Simulation summary

When TaMo10 [C2/m] is calculated with GGA-PBEsol, the lowest Γ-point phonon frequency excluding acoustic modes (imaginary reported as negative) is 147.1 cm-1. We ran PET-OMat-S (machine-learned potential) on monoclinic Hf3Se4 [C2/m, #12] and found that its lowest Γ-point phonon frequency excluding acoustic modes (imaginary reported as negative) is 73.40 cm-1. When tetragonal TiNiAg [I4mm, #107] is calculated with MACE-MPA-0 (machine-learned potential), the lowest Γ-point phonon frequency excluding acoustic modes (imaginary reported as negative) is 135.1 cm-1. We ran GGA-PBEsol on orthorhombic SrMg2CrN4 [Pmn21, #31] and found that its lowest Γ-point phonon frequency excluding acoustic modes (imaginary reported as negative) is 85.66 cm-1. When hexagonal La2GaAl2Ge [P-6m2, #187] is calculated with PET-OMAD-S (machine-learned potential), the lowest Γ-point phonon frequency excluding acoustic modes (imaginary reported as negative) is -30.71 cm-1. When HfTiPt2Se8 [C2] is calculated with rVV10, the lowest Γ-point phonon frequency excluding acoustic modes (imaginary reported as negative) is 20.59 cm-1. We ran PET-OMAD-S (machine-learned potential) on Y5InAl4 [P4/mmm] and found that its lowest Γ-point phonon frequency excluding acoustic modes (imaginary reported as negative) is 59.28 cm-1. We ran PET-OMat-S (machine-learned potential) on tetragonal Zr2RuPd [P4/mmm, #123] and found that its lowest Γ-point phonon frequency excluding acoustic modes (imaginary reported as negative) is 92.43 cm-1. We ran GGA-PBEsol on tetragonal Cs2GeCl4Br2 [I4/mmm, #139] and found that its lowest Γ-point phonon frequency excluding acoustic modes (imaginary reported as negative) is 42.28 cm-1, its mean electronic dielectric constant ε_∞ is 3.268 and its static refractive index n(0) averaged over directions is 1.808. When trigonal Mg2MnPd3 [P-3m1, #164] is calculated with SevenNet-l3i5 (machine-learned potential) (remark: not the ground state), the lowest Γ-point phonon frequency excluding acoustic modes (imaginary reported as negative) is 39.14 cm-1. We ran GGA-PBEsol on Ti2RuNiSb2 [I-42d] and found that its lowest Γ-point phonon frequency excluding acoustic modes (imaginary reported as negative) is 107.8 cm-1. When monoclinic MnFeS3 [P21/m, #11] is calculated with r2SCAN meta-GGA (remark: doubtful), the lowest Γ-point phonon frequency excluding acoustic modes (imaginary reported as negative) is 102.6 cm-1.